DFT results

Calculations on HfZrSiN4 in I212121 with GGA-PBE yield a volume per atom of 12.5 Å³/atom.
Calculations on MgScB4 in Immm with optB88-vdW yield a volume per atom of 9.9 Å³/atom.
Calculations on InAlNSb in P3m1 with GGA-PBEsol yield a volume per atom of 21.4 Å³/atom.
Calculations on Ga2AlP3 in I-4m2 with PET-OMAD-S (machine-learned potential) yield a volume per atom of 20.2 Å³/atom.